DFT results

a single Co adatom on bare θ-TaN(0001), ending in Ta
functional: RPBE
remark: the same calculation in r2SCAN+rVV10 missed its lab check on barriers; functionals disagree on its spin
hopping diffusion barrier E_hop along the lowest-barrier direction: 0.248 eV

single H atom adsorbed on Cu(111)
functional: r2SCAN+rVV10
remark: this method missed its lab check on barriers
hopping diffusion barrier E_hop along the lowest-barrier direction: 0.135 eV

a single Rh adatom on Mo(110)
functional: RPBE
remark: the same calculation in r2SCAN+rVV10 missed its lab check on barriers
hopping diffusion barrier E_hop along the lowest-barrier direction: 0.599 eV

single Cu adatom on a pseudomorphic Cu monolayer on Co(0001)
functional: r2SCAN+rVV10
remark: not checked against measurements; the added element's arrangement is assumed
hopping diffusion barrier E_hop along the lowest-barrier direction: 0.045 eV

lone Ir atom adsorbed on Ti(0001) with both in-plane lattice constants expanded by 1.5%
functional: RPBE
remark: not checked against measurements
hopping diffusion barrier E_hop along the lowest-barrier direction: 0.287 eV

single Mo adatom on a 1-ML pseudomorphic Pd overlayer on Ru(0001)
functional: r2SCAN+rVV10
remark: not checked against measurements; functionals disagree on its spin; the added element's arrangement is assumed
hopping diffusion barrier E_hop along the lowest-barrier direction: 0.060 eV

a single Ce adatom on Ag(111)
functional: RPBE
remark: the same calculation in r2SCAN+rVV10 missed its lab check on barriers
hopping diffusion barrier E_hop along the lowest-barrier direction: 0.010 eV

homoepitaxial Al adatom on Al(111)
functional: RPBE
remark: the same calculation in r2SCAN+rVV10 missed its lab check on barriers
hopping diffusion barrier E_hop along the lowest-barrier direction: 0.038 eV

single Mo adatom on monolayer h-BN
functional: HSE06//r2SCAN+rVV10
remark: the same calculation in r2SCAN+rVV10 missed its lab check on barriers
hopping diffusion barrier E_hop along the lowest-barrier direction: 0.002 eV

lone Ru atom adsorbed on W(110) with both in-plane lattice constants expanded by 3%
functional: r2SCAN+rVV10
remark: not checked against measurements
hopping diffusion barrier E_hop along the lowest-barrier direction: 0.857 eV

isolated Co adatom on Cl-terminated Si(100)-(2×1) (one Cl per dimer atom)
functional: HSE06//r2SCAN+rVV10
remark: the same calculation in r2SCAN+rVV10 missed its lab check on barriers; it lies within the top layers, so is no ordinary adatom; may depend on the cell and k-mesh; functionals disagree on its spin
hopping diffusion barrier E_hop along the lowest-barrier direction: 0.560 eV

a single Ir adatom on Ta(110) under 3% of biaxial tension
functional: RPBE
remark: not checked against measurements
hopping diffusion barrier E_hop along the lowest-barrier direction: 0.784 eV

lone Ru adatom on a coherently strained 2 ML Ru overlayer on Ir(111)
functional: r2SCAN+rVV10
remark: not checked against measurements; the added element's arrangement is assumed
hopping diffusion barrier E_hop along the lowest-barrier direction: 0.599 eV

single Mg adatom on bare α-quartz SiO2(0001), closed by siloxane bridges
functional: GGA-PBEsol
remark: the same calculation in r2SCAN+rVV10 missed its lab check on barriers
hopping diffusion barrier E_hop along the lowest-barrier direction: 0.005 eV

a single Ni adatom on bare TiN(100)
functional: RPBE
remark: the same calculation in r2SCAN+rVV10 missed its lab check on barriers; the program warned about an electronic state
hopping diffusion barrier E_hop along the lowest-barrier direction: 0.416 eV

single Cu adatom on clean TaC(100)
functional: r2SCAN+rVV10
remark: this method missed its lab check on barriers
hopping diffusion barrier E_hop along the lowest-barrier direction: 0.214 eV